Calculated properties

Calculations on the 24 Zn atoms in InGaZnO$_{4}$ (amorphous, low density, 4.75 g/cm³) (quenched sample no. 5, free of defects) with r2SCAN with semicore states (remark: such values missed their lab check; a learned potential made the glass) yield a mean size of the quadrupole coupling C_Q of ⁶⁷Zn (over all) of 24.9 MHz and a mean size of the quadrupole coupling C_Q of ⁶⁷Zn (over the 23 bonded to 4 O) of 23.8 MHz.